First-principles data

At the r²SCAN+rVV10 level, PdS₄Se₂V₂ (C2/m) shows a per-atom electron population of the occupied S(3p) states of 4.4 and an EF-referenced center of mass of the occupied S 3p partial DOS of -3.59 eV.
At the r2SCAN meta-GGA level, CLaMn₂Si (Cmcm) shows a per-atom electron population of the occupied La(5d) states of 2.3, a per-atom electron population of the occupied La(4f) states of 0.2, an EF-referenced center of mass of the occupied La 4f partial DOS of -2.19 eV, a per-atom electron population of the occupied Mn(3d) states of 5.6, an EF-referenced center of mass of the occupied Mn 3d partial DOS of -2.79 eV and a per-atom electron population of the occupied Si(3p) states of 3.2.
According to r2SCAN meta-GGA, Al₇Ca₂Cu (P4̄m2) has a per-atom electron population of the occupied Cu(3d) states of 9.7, an EF-referenced center of mass of the occupied Cu 3d partial DOS of -3.26 eV, a per-atom electron population of the occupied Al(3p) states of 2.5 and an EF-referenced center of mass of the occupied Al 3p partial DOS of -3.08 eV.
According to r2SCAN meta-GGA, B₄MnVW₂ (Pmm2) has a per-atom electron population of the occupied B(2p) states of 2.6 and an EF-referenced center of mass of the occupied B 2p partial DOS of -5.49 eV.
According to r²SCAN+rVV10, BiCaGaIn (Pmmm) has a per-atom electron population of the occupied In(5s) states of 1.4, an EF-referenced center of mass of the occupied In 5s partial DOS of -5.00 eV, a per-atom electron population of the occupied In(5p) states of 2.0, a per-atom electron population of the occupied Ga(4s) states of 1.6, an EF-referenced center of mass of the occupied Ga 4s partial DOS of -5.38 eV and a per-atom electron population of the occupied Ga(4p) states of 2.0.
At the r2SCAN meta-GGA level, Ba₆In₂O (P2₁/c) shows a per-atom electron population of the occupied O(2p) states of 5.3 and an EF-referenced center of mass of the occupied O 2p partial DOS of -4.04 eV.
At the r2SCAN meta-GGA level, Ag₂CuY₃ (P4/mmm) shows a per-atom electron population of the occupied Y(4d) states of 2.2, an EF-referenced center of mass of the occupied Y 4d partial DOS of -1.87 eV, a per-atom electron population of the occupied Cu(3d) states of 9.7, an EF-referenced center of mass of the occupied Cu 3d partial DOS of -3.05 eV, a per-atom electron population of the occupied Ag(4d) states of 9.7 and an EF-referenced center of mass of the occupied Ag 4d partial DOS of -5.28 eV.
According to r²SCAN+U, maxwellite-type FFeNaO₄S has a per-atom electron population of the occupied Fe(3d) states of 6.2, an occupied Fe 3d band centre relative to the VBM of -3.15 eV, a per-atom electron population of the occupied S(3p) states of 1.2, an occupied S 3p band centre relative to the VBM of -7.94 eV, a per-atom electron population of the occupied O(2p) states of 5.0 and an occupied O 2p band centre relative to the VBM of -4.65 eV.
At the r2SCAN meta-GGA level, Ga₄Mg (Imma) shows a per-atom electron population of the occupied Ga(4s) states of 1.2, an EF-referenced center of mass of the occupied Ga 4s partial DOS of -5.70 eV, a per-atom electron population of the occupied Ga(4p) states of 2.1 and an EF-referenced center of mass of the occupied Ga 4p partial DOS of -3.87 eV.
At the r2SCAN meta-GGA level, Ca2Mg3Cu (P63/mmc) shows a per-atom electron population of the occupied Cu(3d) states of 9.9 and an EF-referenced center of mass of the occupied Cu 3d partial DOS of -2.67 eV.
At the r2SCAN meta-GGA level, GaPd₈Sn₂ (Immm) shows a per-atom electron population of the occupied Pd(4d) states of 9.4, an EF-referenced center of mass of the occupied Pd 4d partial DOS of -2.85 eV, a per-atom electron population of the occupied Ga(4s) states of 1.2, an EF-referenced center of mass of the occupied Ga 4s partial DOS of -6.84 eV, a per-atom electron population of the occupied Ga(4p) states of 2.0 and an EF-referenced center of mass of the occupied Ga 4p partial DOS of -3.79 eV.
According to r2SCAN meta-GGA, B₂Nb₅S₂ (Cmce) has a per-atom electron population of the occupied Nb(4d) states of 4.2, an EF-referenced center of mass of the occupied Nb 4d partial DOS of -3.12 eV, a per-atom electron population of the occupied B(2p) states of 2.5, an EF-referenced center of mass of the occupied B 2p partial DOS of -3.91 eV, a per-atom electron population of the occupied S(3p) states of 4.4 and an EF-referenced center of mass of the occupied S 3p partial DOS of -6.09 eV.